compound	case	functional	remark	E_seg vs. substitutional solute in bulk Rh (E_seg < 0: segregation favored) [eV]
Zn at the Σ5 (310)[001] symmetric tilt grain boundary in fcc Rh	substituting on the most compressed Rh site, one solute atom per 0.91 nm²	r²SCAN	this method missed its lab check	0.00